[vdW-DF-cx] B1 Ca1 Ru2 Zn2 (P4/mmm, No. 123): N(E) within ~0.2 eV of EF = 0.670 states/eV per atom